We ran r²SCAN on an O atom (bonded to 2 In and 1 Zn; 3.32 Å from the defect) at interstitial H (charge -1; as H on metal; nearest metals In at 1.8 Å, Ga at 2.7 Å, Zn at 2.8 Å, Ga at 3.1 Å and In at 3.3 Å) in underdense amorphous InGaZnO₄ of density 4.75 g/cm³ (remark: not checked against measurements; a learned potential made the glass; usually not the lowest form at this charge; without the cell's charged background, about 0.2 eV higher per unit of positive charge; with the core hole its sign may differ) and found that its initial-state O 1s binding-energy shift (relative to its element's mean in the defect-free film) is -0.37 eV and its initial-state O 1s binding-energy shift (relative to the same atom without the defect) is 0.05 eV.